First-principles data

LDA gives the (100) face of indium aluminum phosphide InAlP₂ (space group P-4m2, #115) (thickness t = 14.0 Å) a CBM depth below vacuum of 4.53 eV. LDA gives a sheet of Mg₄H₂O₅ (space group P-3m1, #164) (2-layer slab) a CBM depth below vacuum of 1.11 eV.